DFT results

Crystal & Theory & Remark & Calculated band-gap energy of the gate insulator [eV] \\
\hline
amorphous HfO2 on In2AsP & dielectric-dependent PBE0 & a learned potential made the glass; this method failed its lab check & 6.233 \\